monoclinic Sn₃Si₃GeC₃ (Cm, No. 8) | DFT-r2SCAN (remark: doubtful: the cell and its end members may not have kept one structure) | energy of mixing from Sn3Si4C3 and Sn3Ge4C3 in the Cm structure 32.55 meV/atom